Calculations on the reaction O-Ga(NMe2)2* + H2O → O-Ga(NMe2)(OH)* + HNMe2 (co-reactant's ligand exchange; following O-H* + Ga(NMe2)3 → O-Ga(NMe2)2* + HNMe2; the grafted Ga is bonded to one O and one OH of the surface) on α-cristobalite SiO2(101) with 4.9 single silanols per nm² (1.63 nm² cell) with HSE06-D3(BJ)//r²SCAN+rVV10 (remark: not checked against measurements) yield an adsorption energy prior to reaction (negative values indicate binding) of -0.89 eV, an energy of reaction ΔE_r (reactants and products both separated) of -0.16 eV, an energy of the separated products relative to the separated reactants for the best site identified of -0.23 eV, a ΔE_rxn from separated reactants to products still adsorbed on the surface of -1.40 eV and a ΔE for desorption of the volatile product of 1.24 eV.

Calculations on the reaction Si3H8(g) → Si2H5* + SiH3* (dissociative adsorption; Si2H5 goes to the Si adatom and SiH3 to the Si rest atom) at an adatom and the nearest rest atom (bare Si and bare Si) on clean Si(111)-2×2 with adatoms (1.54 nm² cell) with rev-vdW-DF2//r²SCAN+rVV10 (remark: not checked against measurements) yield an adsorption energy prior to reaction (negative values indicate binding) of -0.57 eV and a reaction energy ΔE_r with respect to the isolated reactants of -2.04 eV.

With RPBE//r²SCAN+rVV10, we obtain for the etch step (*C)2(*CF)CF + F(g) → (*C)2CF2 + *CF• (F• breaking the C-C dimer bond) on diamond(100)-(2×1), with one F on each dimer atom (1.01 nm² cell) (remark: not checked against measurements) a pre-reaction adsorption energy, negative for a bound state of -0.02 eV and a reaction energy referenced to the separated reactants of 2.17 eV.

Calculations on the etch step (*N)3Si(NH2) + HF(g) → (*N)2SiF(NH2) + *NH (HF breaking the Si-N back bond, with a neighbouring group of the surface as the proton's relay) on amorphous Si₃N₄ substrate covered with NH₂ at 4.3 per nm² and NH at 4.3 per nm² (initial d(Si-N) = 1.72, 1.75, 1.77, 1.77 Å at the reacting Si, 1.77 Å bond broken, cell area 1.16 nm²) with RPBE//r²SCAN+rVV10 (remark: not checked against measurements; one patch of a glass that a learned potential made; one site of one small amorphous model; the surface is metastable, as it has a lower form) yield a pre-reaction adsorption energy (negative = favorable) of -0.64 eV and a reaction energy ΔE at the best site identified (product minus isolated reactants) of -0.64 eV.

With RPBE//r²SCAN+rVV10, we obtain for the ligand transfer O* + PCl3 → O-PCl2* + Cl*, which hands Cl to a top Al atom (originally bonded to 3 O) on bare a-Al₂O₃ (1.11 nm² surface cell) (remark: not checked against measurements; one patch of a glass that a learned potential made) a pre-reaction adsorption energy, negative for a bound state of -0.18 eV, a reaction energy referenced to the separated reactants of -1.16 eV and a ΔE (separated reactants → product, best site) of -1.42 eV.

Calculations on the reaction Si-H* + WF6 → Si-WF5* + HF (ligand exchange on a hydrogen-ended surface) on 4H-polytype SiC(0001) carrying one H on every surface Si atom (0.98 nm² supercell) with RPBE//r²SCAN+rVV10 (remark: not checked against measurements; on the hexagonally stacked one of this polytype's two terraces) yield an adsorption energy prior to reaction (negative values indicate binding) of 0.11 eV, an energy of reaction ΔE_r (reactants and products both separated) of 2.88 eV, a ΔE_rxn from separated reactants to products still adsorbed on the surface of 3.41 eV and a ΔE for desorption of the volatile product of -0.53 eV.

With HSE06-D3(BJ)//r²SCAN+rVV10 with a CCSD(T) cluster correction, we obtain for the etch step (*Ge)(*GeH)2GeH + I(g) → (*Ge)(*GeH)2Ge• + HI(g) (I• taking H) on H-terminated Ge(110) (one H per surface Ge atom) (1.36 nm² surface cell) (remark: not checked against measurements; without the halogen atom's spin-orbit coupling) a pre-reaction adsorption energy (negative = favorable) of -0.44 eV and an energy of reaction for infinitely separated reactants and products of -0.14 eV.

With RPBE//r²SCAN+rVV10, we obtain for the reaction O-Sn(iPr)(NMe2)2* + H2O → O-Sn(iPr)(NMe2)(OH)* + HNMe2 (co-reactant's ligand exchange; following O-H* + Sn(iPr)(NMe2)3 → O-Sn(iPr)(NMe2)2* + HNMe2; the grafted Sn is bonded to one O and one OH of the surface) on hexagonal wurtzite ZnO(0001) surface hydroxylated with 5.6 bridge-bonded OH per nm² (1.08 nm² surface cell) (remark: not checked against measurements; the polar slab has an unscreened field) an adsorption energy prior to reaction, negative for binding of -0.54 eV, an E_rxn (separated products vs. separated reactants) of -0.95 eV, a ΔE_rxn from the separated reactants to the separated products, at the most favourable site found of -1.99 eV, a reaction energy to the adsorbed product state, referenced to the separated reactants, before desorption of -0.81 eV and an energy cost of desorbing the gaseous product from the surface of -0.14 eV.

Calculations on the reaction CCl4(g) → CCl3* + Cl* (dissociative adsorption; CCl3 goes to the As atom and Cl to the Ga atom) at two bonded surface atoms (bare Ga and bare As) on bare GaAs(110) (1.35 nm² surface cell) with rev-vdW-DF2//r²SCAN+rVV10 (remark: not checked against measurements) yield an adsorption energy prior to reaction, negative for binding of -0.38 eV and an energy of reaction, from isolated reactants to product of -1.88 eV.

Calculations on the reaction GeH4(g) + H* → GeH3* + H2(g) (exchange with a surface group; the molecule's Ge atom gives one of its own H atoms to the leaving group, and takes the surface's) at a surface Sn atom next to Ge on H-covered Ge(001)-2×1 (2.56 nm² cell) with ωB97M-V//r²SCAN+rVV10 with a CCSD(T) cluster correction (remark: not checked against measurements) yield an adsorption energy prior to reaction, negative for binding of -0.27 eV.

With r²SCAN+rVV10, we obtain for the reaction AsH3(g) → AsH2* + H* (dissociative adsorption; AsH2 goes to the Al atom and H to the N atom) at two bonded surface atoms (bare Al and bare N) on bare AlN (10-10) surface (1.23 nm² supercell) (remark: not checked against measurements) an adsorption energy prior to reaction (negative values indicate binding) of -0.98 eV and a reaction energy ΔE_r with respect to the isolated reactants of -2.25 eV.

With RPBE//r²SCAN+rVV10, we obtain for the reaction O-H* + WF6 → O-WF5* + HF (first ligand exchange) on Si0.5Ge0.5(100), with OH on each dimer's Si and H on its Ge, on alternate sides of the row (1.22 nm² cell) (remark: not checked against measurements; one random arrangement of the alloy) an adsorption energy prior to reaction, negative for binding of 0.69 eV, an E_rxn (separated products vs. separated reactants) of -0.05 eV, a reaction energy to the adsorbed product state, referenced to the separated reactants, before desorption of -0.19 eV and an energy cost of desorbing the gaseous product from the surface of 0.14 eV.

With HSE06-D3(BJ)//r²SCAN+rVV10, we obtain for the ligand transfer F* + SOCl2 → Cl* + SOFCl, which hands Cl to the added Zr atom (originally bonded to 6 F) on β-ZrF₄(100) with one added ZrF₄ unit (1.54 nm² surface cell) (remark: not checked against measurements) a pre-reaction adsorption energy, negative for a bound state of -0.97 eV, a reaction energy at infinite separation of both reactants and products of 0.18 eV, a reaction energy to the adsorbed products, referenced to the separated reactants, excluding desorption of -0.16 eV and a desorption energy of the gaseous reaction product of 0.34 eV.

Calculations on the reaction O-H* + Sn(OtBu)4 → O-Sn(OtBu)3* + tBuOH (first ligand exchange) on hydroxylated rutile SnO₂(110) with 4.7 on-top OH and 4.7 bridging OH per square nanometre (1.29 nm² surface cell) with rev-vdW-DF2//r²SCAN+rVV10 (remark: not checked against measurements; crowded by its periodic images; sensitive to the slab's thickness) yield an adsorption energy prior to reaction, negative for binding of -0.84 eV.

With r²SCAN+rVV10, we obtain for the etch step COF2(g) → COF (on 1 Ga and 1 O) + F (on 2 Zn), with the surface's O-Ga and In-O formed (COF2 breaking its C-F bond) on bare amorphous InGaZnO4 (1.16 nm² cell) (remark: not checked against measurements; one patch of a glass that a learned potential made; the adsorbed state is a chemically bound adduct; the path starts from an adduct) a pre-reaction adsorption energy (negative = favorable) of -1.48 eV.

Calculations on the reaction NH3(g) → NH2* + H* (dissociative adsorption; NH2 goes to the Ga atom and H to the N atom) at two bonded surface atoms (bare Ga and bare N) on GaN (10-10) (clean surface, in-plane strain +1.5%) (1.35 nm² surface cell) with ωB97M-V//r²SCAN+rVV10 (remark: not checked against measurements) yield an adsorption energy prior to reaction, negative for binding of -1.57 eV and an energy of reaction, from isolated reactants to product of -2.00 eV.

With ωB97M-V//r²SCAN+rVV10, we obtain for the etch step *TiF3 + HF(g) → *TiF3-F + H (on 1 O), where F is shared with Ti, Sr and Sr (HF splitting its H-F bond; once the site has reacted with 3 HF) on bare tetragonal SrTiO3(001), TiO2-ended (1.21 nm² cell) (remark: not checked against measurements) a pre-reaction adsorption energy, negative for a bound state of -0.93 eV.

Calculations on the etch step *GaBr2 + HBr(g) → *GaBr2-Br + H (on 1 As), where Br is shared with In (HBr splitting its H-Br bond; once the site has reacted with 2 HBr) on (110) face of In₀.₅Ga₀.₅As with no preadsorbed species (1.46 nm² surface cell) with RPBE//r²SCAN+rVV10 (remark: not checked against measurements; the alloy is an ordered stand-in) yield a pre-reaction adsorption energy (negative = favorable) of 0.03 eV and a ΔE_rxn from isolated reactants to product of -0.29 eV.

With RPBE//r²SCAN+rVV10, we obtain for the reaction Si2H6(g) + H* → SiH3* + SiH4(g) (exchange with a surface group; the molecule's Si atom bonds to the surface group's H atom, and the rest of the molecule stays on the surface) at a surface P atom on H-covered GaP(001)-2×2 (one H on each dimer, 1.18 nm² cell) (remark: not checked against measurements) an adsorption energy prior to reaction (negative values indicate binding) of 0.36 eV, an energy of reaction ΔE_r (reactants and products both separated) of 0.47 eV, a ΔE_rxn from separated reactants to products still adsorbed on the surface of 0.56 eV and a ΔE for desorption of the volatile product of -0.09 eV.